DFT results

crystal  case  theory  remark  upper bound on log10(k∞/s⁻¹) at 200 °C  upper bound on log10(k∞/s⁻¹) at 300 °C  upper bound on log10(k∞/s⁻¹) at 400 °C
gas-phase reaction NH2Br → NHBr + H  -  a collision-limit estimate on CCSD(T)//PBE0-D3(BJ)  not checked against measurements  -26.4  -18.9  -13.5
gas-phase reaction CrO2Et2 → CrO2Et + Et  -  a collision-limit estimate on CCSD(T)//PBE0-D3(BJ)  not checked against measurements; a large T1 diagnostic  -1.9  1.9  4.6
the gas-phase reaction [InCl2(OH)]2 → 2 InCl2(OH)  -  a collision-limit estimate on CCSD(T)//PBE0-D3(BJ)  not checked against measurements  -4.5  -0.2  2.9
the gas-phase reaction AsMe → As + Me  -  a collision-limit estimate on ωB97M-V//PBE0-D3(BJ)  not checked against measurements  -10.2  -5.6  -2.4
gas-phase reaction SiF3(NHiPr) → SiF3 + NHiPr  -  a collision-limit estimate on ωB97M(2)//PBE0-D3(BJ)  not checked against measurements  -33.1  -23.9  -17.4
gas-phase reaction ZrCl3(OtBu) → ZrCl2(OtBu) + Cl  -  a collision-limit estimate on PBE0-D3(BJ)  not checked against measurements  -36.2  -26.9  -20.3
gas-phase reaction NiMe2(tmeda) → NiMe(tmeda) + Me  tmeda: tetramethylethylenediamine  a collision-limit estimate on r2SCAN-D4//PBE0-D3(BJ)  not checked against measurements  -3.1  0.9  3.7
gas-phase reaction Si(NMe2)3(NEt2) → Si(NMe2)3 + NEt2  -  a collision-limit estimate on ωB97M(2)//PBE0-D3(BJ)  not checked against measurements  -24.3  -16.3  -10.8
gas-phase reaction InH2(SiH3) → InH2 + SiH3  -  a collision-limit estimate on r2SCAN-D4//PBE0-D3(BJ)  not checked against measurements  -10.4  -5.8  -2.5
gas-phase reaction GeF3 → GeF2 + F  -  a collision-limit estimate on PBE0-D3(BJ)  not checked against measurements  -14.2  -8.8  -5.1
gas-phase reaction Co(SiCl3)(CO)4 → Co(SiCl3)(CO)3 + CO  -  a collision-limit estimate on ωB97M-V//PBE0-D3(BJ)  not checked against measurements; a ground state's spin is unsure  3.5  6.2  8.0
gas-phase reaction Mo(CO)5(PF3) → Mo(CO)4(PF3) + CO  -  a collision-limit estimate on ωB97M-V//PBE0-D3(BJ)  not checked against measurements  0.0  3.0  5.1
gas-phase reaction SiH3Ph → SiH3 + Ph  -  a collision-limit estimate on CCSD(T)//PBE0-D3(BJ)  not checked against measurements  -25.9  -18.1  -12.6
gas-phase reaction ReCl4 → ReCl3 + Cl  -  a collision-limit estimate on CCSD(T)//PBE0-D3(BJ)  not checked against measurements; a ground state's spin is unsure  -15.8  -10.1  -6.0
gas-phase reaction GeH3(NEtMe) → GeH2(NEtMe) + H  -  a collision-limit estimate on ωB97M(2)//PBE0-D3(BJ)  not checked against measurements  -20.2  -13.7  -9.2
the gas-phase reaction ZrCl3(OAc) → ZrCl3 + OAc  -  a collision-limit estimate on ωB97M(2)//PBE0-D3(BJ)  not checked against measurements  -38.3  -28.3  -21.3